{"compound": "IrCoTa", "space_group": "P63/mmc", "method": "r²SCAN", "enthalpy of formation [eV atom⁻¹]": -0.43}
{"compound": "GeO2", "space_group": "I-4m2", "method": "r²SCAN", "enthalpy of formation [eV atom⁻¹]": -1.73, "lab value": "GeO2 (phase not stated): formation enthalpy = -538 kJ/mol (298 K)"}
{"compound": "In5Au3Mg", "space_group": "C2/c", "method": "r²SCAN", "enthalpy of formation [eV atom⁻¹]": -0.37}
{"compound": "CrPbLiCl6", "space_group": "P-31c", "method": "r2SCAN+U", "enthalpy of formation [eV atom⁻¹]": -1.52}
{"compound": "Hf2K5F13", "space_group": "C2/m", "method": "r²SCAN", "enthalpy of formation [eV atom⁻¹]": -3.64}
{"compound": "ScAsO3", "space_group": "R3m", "method": "r²SCAN", "enthalpy of formation [eV atom⁻¹]": -2.53}
{"compound": "TiPaCrO6", "space_group": "P-31c", "method": "r2SCAN+U", "enthalpy of formation [eV atom⁻¹]": -3.08}
{"compound": "Al2Y5Se2", "space_group": "Cmce", "method": "r²SCAN", "enthalpy of formation [eV atom⁻¹]": -1.08}
{"compound": "Rb2LiYSb2", "space_group": "Ibam", "method": "r2SCAN+rVV10", "enthalpy of formation [eV atom⁻¹]": -0.87}
{"compound": "La3YAu4", "space_group": "P4/mmm", "method": "r²SCAN", "enthalpy of formation [eV atom⁻¹]": -0.85}
{"compound": "AlNi2Y2", "space_group": "C2/c", "method": "r²SCAN", "enthalpy of formation [eV atom⁻¹]": -0.52}
{"compound": "GdKGeSe4", "space_group": "P21", "method": "r2SCAN+rVV10", "enthalpy of formation [eV atom⁻¹]": -1.30}
{"compound": "Ru2NbTi", "space_group": "Fm-3m", "method": "r²SCAN", "enthalpy of formation [eV atom⁻¹]": -0.53}
{"compound": "Ni15VGe4", "space_group": "P4/mmm", "method": "r²SCAN", "enthalpy of formation [eV atom⁻¹]": -0.24}
{"compound": "Pt3Ni8Nb", "space_group": "P3m1", "method": "r²SCAN", "enthalpy of formation [eV atom⁻¹]": -0.17}
{"compound": "Ga5RuMg", "space_group": "P4/mmm", "method": "r²SCAN", "enthalpy of formation [eV atom⁻¹]": -0.18}
{"compound": "CaUAs2", "space_group": "R-3m", "method": "r2SCAN+rVV10", "enthalpy of formation [eV atom⁻¹]": -1.28}
{"compound": "AlGd3S6", "space_group": "Cmc21", "method": "r²SCAN", "enthalpy of formation [eV atom⁻¹]": -2.10}
{"compound": "Ti3NiBi", "space_group": "P21/m", "method": "r²SCAN", "enthalpy of formation [eV atom⁻¹]": -0.25}
{"compound": "Al2B3O8H", "space_group": "Pnma", "method": "r²SCAN", "enthalpy of formation [eV atom⁻¹]": -2.69}
{"compound": "W6NbTa", "space_group": "P4/mmm", "method": "r²SCAN", "enthalpy of formation [eV atom⁻¹]": -0.08}
{"compound": "Ga5NiZr", "space_group": "P4/mmm", "method": "r²SCAN", "enthalpy of formation [eV atom⁻¹]": -0.43}
{"compound": "NaInOSe", "space_group": "Pmc21", "method": "r²SCAN", "enthalpy of formation [eV atom⁻¹]": -1.37}
{"compound": "MnK2Sb2Se6", "space_group": "C2/m", "method": "r2SCAN+rVV10", "enthalpy of formation [eV atom⁻¹]": -0.71}